{"formula": "In4Al3P5Sb2", "sg": "Cm", "case": "V_Al^0 (site 3 of 3), 42-atom cell, chemical potentials of the pure elements", "xc": "LDA", "remark": "doubtful: it includes the strain energy of another functional's geometry", "E_f [eV]": 3.3}
{"formula": "Mn2CrGeS6", "sg": "R3", "case": "V_S^0 (site 2 of 2), 30-atom cell, chemical potentials of the pure elements", "xc": "SevenNet-0 (machine-learned potential)", "E_f [eV]": 1.2}